compound  case  method  remark  result
the aqueous equilibrium HS⁻ ⇌ S²⁻ + H⁺  ligand, in any protonation state: sulfide  LC-ωPBE-D3(BJ)/SMD//B3LYP-D4 with no outer waters and a literature proton hydration energy  the same calculation in ωB97M-V/SMD missed its lab check; the method's mean absolute error on like measurements is 3.8 log units  pKa at 25 °C 45.0
the aqueous equilibrium [Ru(NH3)5(H2O)]²⁺ ⇌ [Ru(NH3)5(OH)]⁺ + H⁺  -  DLPNO-CCSD(T)/CBS//B3LYP-D4 plus ωB97M-V/SMD solvation with no outer waters and a literature proton hydration energy  the same calculation in ωB97M-V/SMD missed its lab check; the method's mean absolute error on like measurements is 4.4 log units  pKa at 25 °C 15.5
ionization of aqueous H2CO3 to HCO3⁻ and H⁺  ligand, in any protonation state: carbonate  PBE0-D3(BJ)/SMD//B3LYP-D4 with no outer waters and a literature proton hydration energy  the same calculation in ωB97M-V/SMD missed its lab check; the method's mean absolute error on like measurements is 3.8 log units  pKa at 25 °C 4.4
the aqueous equilibrium [Ir(OH)4(H2O)2] ⇌ [Ir(OH)5(H2O)]⁻ + H⁺  -  ωB97M-V/C-PCM//B3LYP-D4 with no outer waters and a literature proton hydration energy  the same calculation in ωB97M-V/SMD missed its lab check  pKa at 25 °C 5.6
aqueous equilibrium [MoOCl(OH)3(H2O)]⁻ ⇌ [MoO2Cl(OH)2]²⁻ + H2O + H⁺  -  r²SCAN-D4/SMD//B3LYP-D4 with 12 explicit outer waters  the same calculation in ωB97M-V/SMD missed its lab check; the method's mean absolute error on like measurements is 2.6 log units  pKa at 25 °C 8.8
the aqueous equilibrium [Cu(C5H7O2)(H2O)4]⁺ ⇌ [Cu(C5H7O2)(OH)(H2O)3] + H⁺  ligand, in any protonation state: acetylacetonate  PBE0-D3(BJ)/SMD//B3LYP-D4 with 12 explicit outer waters  the same calculation in ωB97M-V/SMD missed its lab check; the method's mean absolute error on like measurements is 2.2 log units  pKa at 25 °C 6.2
ionization of aqueous H2SO4 to HSO4⁻ and H⁺  ligand, in any protonation state: sulfate  DLPNO-CCSD(T)/CBS//B3LYP-D4 plus ωB97M-V/SMD solvation with no outer waters and a literature proton hydration energy  the same calculation in ωB97M-V/SMD missed its lab check; the method's mean absolute error on like measurements is 3.2 log units  pKa at 25 °C -8.8
aqueous acid–base equilibrium [NbO(C3H2O4)(OH)(H2O)2] ⇌ H⁺ + [NbO(C3H2O4)(OH)2(H2O)]⁻  ligand, in any protonation state: malonate  r²SCAN-D4/SMD//B3LYP-D4 with no outer waters and a literature proton hydration energy  the same calculation in ωB97M-V/SMD missed its lab check; the method's mean absolute error on like measurements is 4.0 log units  pKa at 25 °C -1.6
the aqueous equilibrium [Ga(C2H7O7P2)(H2O)4]²⁺ ⇌ [Ga(C2H6O7P2)(H2O)4]⁺ + H⁺  ligand, in any protonation state: 1-hydroxyethane-1,1-diphosphonate  PBE0-D3(BJ)/SMD//B3LYP-D4 with 12 explicit outer waters  the same calculation in ωB97M-V/SMD missed its lab check; the method's mean absolute error on like measurements is 2.2 log units  pKa at 25 °C -2.3
[In(C6H5N3)(H2O)5]³⁺(aq) ⇌ [In(C6H4N3)(H2O)5]²⁺(aq) + H⁺(aq)  ligand, in any protonation state: benzotriazole  r²SCAN-D4/SMD//B3LYP-D4 with 12 explicit outer waters  the same calculation in ωB97M-V/SMD missed its lab check; the method's mean absolute error on like measurements is 2.6 log units  pKa at 25 °C 2.8
the aqueous equilibrium [Ge(C2H3O2)(OH)3(H2O)] ⇌ [Ge(C2H3O2)(OH)4]⁻ + H⁺  ligand, in any protonation state: acetate  r²SCAN-D4/SMD//B3LYP-D4 with 12 explicit outer waters  the same calculation in ωB97M-V/SMD missed its lab check; the method's mean absolute error on like measurements is 2.6 log units  pKa at 25 °C 2.8
the aqueous equilibrium [Mn(H2O)6]²⁺ ⇌ [Mn(OH)(H2O)5]⁺ + H⁺  -  PBE0-D3(BJ)/SMD//B3LYP-D4 with no outer waters and a literature proton hydration energy  the same calculation in ωB97M-V/SMD missed its lab check; the method's mean absolute error on like measurements is 4.1 log units  pKa at 25 °C 11.0
[SbF2(OH)2]⁻ + H2O = [SbF2(OH)3]²⁻ + H⁺ (aqueous)  -  ωB97M-V/SMD//B3LYP-D4 with no outer waters and a literature proton hydration energy  this method missed its lab check; the method's mean absolute error on like measurements is 4.1 log units  pKa at 25 °C 21.9; standard Gibbs energy of reaction at 25 °C 125.1 kJ/mol
aqueous acid–base equilibrium [NbO(C2O4)(OH)(H2O)2] ⇌ H⁺ + [NbO(C2O4)(OH)2(H2O)]⁻  ligand, in any protonation state: oxalate  PBE0-D3(BJ)/SMD//B3LYP-D4 with no outer waters and a literature proton hydration energy  the same calculation in ωB97M-V/SMD missed its lab check; the method's mean absolute error on like measurements is 4.1 log units  pKa at 25 °C -1.9
the aqueous equilibrium [Ti(C4H4O6)(OH)2(H2O)2] ⇌ [Ti(C4H3O6)(OH)2(H2O)]⁻ + H2O + H⁺  ligand, in any protonation state: L-tartrate  PBE0-D3(BJ)/SMD//B3LYP-D4 with no outer waters and a literature proton hydration energy  the same calculation in ωB97M-V/SMD missed its lab check; the method's mean absolute error on like measurements is 4.1 log units  pKa at 25 °C 1.6
the aqueous equilibrium [B(HO2)(OH)3]⁻ ⇌ [B(O2)(OH)3]²⁻ + H⁺  ligand, in any protonation state: peroxide  r²SCAN-D4/SMD//B3LYP-D4 with 12 explicit outer waters  the same calculation in ωB97M-V/SMD missed its lab check; the method's mean absolute error on like measurements is 2.6 log units  pKa at 25 °C 7.4
reaction C2H6NO2⁺(aq) ⇌ C2H5NO2(aq) + H⁺(aq)  ligand, in any protonation state: glycinate  r²SCAN-D4/SMD//B3LYP-D4 with no outer waters and a literature proton hydration energy  the same calculation in ωB97M-V/SMD missed its lab check; the method's mean absolute error on like measurements is 3.4 log units  pKa at 25 °C 2.4
aqueous acid–base equilibrium [NbF4(OH)(H2O)] ⇌ H⁺ + [NbOF4(H2O)]⁻  -  PBE0-D3(BJ)/SMD//B3LYP-D4 with 12 explicit outer waters  the same calculation in ωB97M-V/SMD missed its lab check; the method's mean absolute error on like measurements is 2.2 log units; a species often fell apart among outer waters  pKa at 25 °C -3.8
C2H3O3⁻ = C2H2O3²⁻ + H⁺ in water  ligand, in any protonation state: glycolate  ωB97M-V/SMD//B3LYP-D4 with 12 explicit outer waters plus a DLPNO-CCSD(T) correction found without them  the method's mean absolute error on like measurements is 1.0 log units  pKa at 25 °C 16.4
ionization of aqueous C6H13NO4 to C6H12NO4⁻ and H⁺  ligand, in any protonation state: bicinate  PBE0-D3(BJ)/SMD//B3LYP-D4 with 12 explicit outer waters  the method's mean absolute error on like measurements is 1.6 log units  pKa at 25 °C 7.2
the aqueous equilibrium [Co(NH3)2(H2O)4]²⁺ ⇌ [Co(NH3)2(OH)(H2O)3]⁺ + H⁺  -  PBE0-D3(BJ)/SMD//B3LYP-D4 with 12 explicit outer waters  the same calculation in ωB97M-V/SMD missed its lab check; the method's mean absolute error on like measurements is 2.2 log units  pKa at 25 °C 7.8
C3H3O4⁻ = C3H2O4²⁻ + H⁺ in water  ligand, in any protonation state: malonate  r²SCAN-D4/SMD//B3LYP-D4 with no outer waters and a literature proton hydration energy  the same calculation in ωB97M-V/SMD missed its lab check; the method's mean absolute error on like measurements is 3.4 log units  pKa at 25 °C 13.9
aqueous acid–base equilibrium [Zn(C3H2O4)(H2O)4] ⇌ H⁺ + [Zn(C3H2O4)(OH)(H2O)3]⁻  ligand, in any protonation state: malonate  PBE0-D3(BJ)/SMD//B3LYP-D4 with no outer waters and a literature proton hydration energy  the same calculation in ωB97M-V/SMD missed its lab check; the method's mean absolute error on like measurements is 4.1 log units  pKa at 25 °C 13.6
[HfF(OH)(H2O)5]²⁺(aq) ⇌ [HfF(OH)2(H2O)4]⁺(aq) + H⁺(aq)  -  ωB97M-V/SMD//B3LYP-D4 with 12 explicit outer waters  this method missed its lab check; the method's mean absolute error on like measurements is 1.6 log units  pKa at 25 °C 3.5; standard Gibbs energy of reaction at 25 °C 20.0 kJ/mol
formation of [TeO2(OH)2]²⁻(aq) and H⁺(aq) from [TeO2(OH)(H2O)]⁻(aq)  -  r²SCAN-D4/SMD//B3LYP-D4 with 12 explicit outer waters  the same calculation in ωB97M-V/SMD missed its lab check; the method's mean absolute error on like measurements is 2.6 log units  pKa at 25 °C 10.1
aqueous acid–base equilibrium [Ag(HSO4)(H2O)3] ⇌ H⁺ + [Ag(SO4)(H2O)3]⁻  ligand, in any protonation state: sulfate  ωB97M-V/SMD//B3LYP-D4 with no outer waters and a literature proton hydration energy  this method missed its lab check; the method's mean absolute error on like measurements is 4.1 log units; a structure keeps a stray imaginary mode  pKa at 25 °C 0.5; standard Gibbs energy of reaction at 25 °C 2.8 kJ/mol
ionization of aqueous C6H5N3 to C6H4N3⁻ and H⁺  ligand, in any protonation state: benzotriazole  r²SCAN-D4/SMD//B3LYP-D4 with 12 explicit outer waters  the method's mean absolute error on like measurements is 2.0 log units  pKa at 25 °C 6.3
the aqueous equilibrium [Ce(HO2)(H2O)6]²⁺ ⇌ [Ce(HO2)(OH)(H2O)5]⁺ + H⁺  ligand, in any protonation state: peroxide  ωB97M-V/SMD//B3LYP-D4 with no outer waters and a literature proton hydration energy  this method missed its lab check; the method's mean absolute error on like measurements is 4.1 log units  pKa at 25 °C 9.6; standard Gibbs energy of reaction at 25 °C 54.6 kJ/mol
aqueous dissociation ([Y(OH)(H2O)7]^2+ = [Y(OH)2(H2O)5]^+ + H2O + H^+)  -  PBE0-D3(BJ)/SMD//B3LYP-D4 with no outer waters and a literature proton hydration energy  the same calculation in ωB97M-V/SMD missed its lab check; the method's mean absolute error on like measurements is 4.1 log units  pKa at 25 °C 9.7
[Co(C3H4N2)(H2O)5]³⁺(aq) ⇌ [Co(C3H4N2)(OH)(H2O)4]²⁺(aq) + H⁺(aq)  ligand, in any protonation state: pyrazole  r²SCAN-D4/SMD//B3LYP-D4 with no outer waters and a literature proton hydration energy  the same calculation in ωB97M-V/SMD missed its lab check; the method's mean absolute error on like measurements is 4.0 log units  pKa at 25 °C -6.9
H⁺ release from aqueous [Cu(C2H8N2)(H2O)]⁺ to form dissolved [Cu(C2H8N2)(OH)]  ligand, in any protonation state: ethylenediamine  DLPNO-CCSD(T)/CBS//B3LYP-D4 plus ωB97M-V/SMD solvation with no outer waters and a literature proton hydration energy  the same calculation in ωB97M-V/SMD missed its lab check; the method's mean absolute error on like measurements is 4.4 log units  pKa at 25 °C 11.0
the aqueous equilibrium [InCl2(H2O)4]⁺ ⇌ [InCl2(OH)(H2O)3] + H⁺  -  PBE0-D3(BJ)/SMD//B3LYP-D4 with 12 explicit outer waters  the same calculation in ωB97M-V/SMD missed its lab check; the method's mean absolute error on like measurements is 2.2 log units  pKa at 25 °C 6.4